bare W(110) slab, surface W atom (bonded to 10 W, and to Cl of the adsorbate; level with the adsorbate-free surface's top heavy atom; one of 2 alike) beside reacted SiCl2 (split into ClSi (on W) and Cl (on W)), adsorbate coverage of 0.88 per nm² by PBEsol ΔSCF on r2SCAN+rVV10 geometries (remark: its lab check passed, but had no case like this; other products may be lower) → W 4f7/2 BE (vs. E$_F$, one-point calibration to experiment) 31.24 eV, W 4f7/2 BE shift from the substrate signal -0.16 eV